DFT results

rev-vdW-DF2 run on dissociation of adsorbed CH3Cl into CH3* and Cl* on Al-terminated RuAl(100) finished: breaking C-Cl bond distance at the TS = 2.27 angstrom, ν_imag of the transition state (magnitude, slab frozen) = 295 cm⁻¹, Bader charge on the adsorbate in the transition state (net) = -0.58 e, ZPE correction to E_a,fwd = -0.10 eV
rev-vdW-DF2 run on the reaction CH3Cl* → CH3* + Cl* on Si/Ti-terminated C54-TiSi2(131) (axes a < b < c) finished: breaking C-Cl bond distance at the TS = 2.38 angstrom, ν_imag of the transition state (magnitude, slab frozen) = 265 cm⁻¹, Bader charge on the adsorbate in the transition state (net) = -0.40 e, ZPE correction to E_a,fwd = -0.11 eV
rev-vdW-DF2 run on surface reaction CH3Cl_ads → CH3_ads + Cl_ads on single-crystal Rh(111) finished: breaking C-Cl bond distance at the TS = 2.41 angstrom, ν_imag of the transition state (magnitude, slab frozen) = 364 cm⁻¹, Bader charge on the adsorbate in the transition state (net) = -0.19 e, ZPE correction to E_a,fwd = -0.11 eV
rev-vdW-DF2 run on the reaction CH3Cl* → CH3* + Cl* on Co(0001) finished: breaking C-Cl bond distance at the TS = 2.46 angstrom, ν_imag of the transition state (magnitude, slab frozen) = 201 cm⁻¹, Bader charge on the adsorbate in the transition state (net) = -0.35 e, ZPE correction to E_a,fwd = -0.12 eV
rev-vdW-DF2 run on dissociation of adsorbed CH3Cl into CH3* and Cl* on Al-terminated Al3Ta(110) finished: breaking C-Cl bond distance at the TS = 2.35 angstrom, ν_imag of the transition state (magnitude, slab frozen) = 307 cm⁻¹, Bader charge on the adsorbate in the transition state (net) = -0.58 e, ZPE correction to E_a,fwd = -0.09 eV
rev-vdW-DF2 run on CH3Cl(a) → CH3(a) + Cl(a) on NiSi(111)-Ni/Si finished: breaking C-Cl bond distance at the TS = 2.39 angstrom, ν_imag of the transition state (magnitude, slab frozen) = 260 cm⁻¹, Bader charge on the adsorbate in the transition state (net) = -0.46 e, ZPE correction to E_a,fwd = -0.10 eV